DFT results

[PBEsol, harmonic] TiNbSn (space group #62), element: Sn: single-axis r.m.s. vibration amplitude of tin at 298 K calculated with the PBEsol functional = 0.067 angstrom